r2SCAN+rVV10 predicts that one niobium atom on an unsupported, defect-free monolayer of 1T-PtS2 (at the transition state for passing through) has a deformation energy of the sheet of 7.57 eV. r2SCAN+rVV10 predicts that one Ca atom on free-standing monolayer 1T-PtSe2 with two Se vacancies, one in each face and as close as they can be (at the transition state for passing through) has a deformation energy of the sheet of 2.51 eV.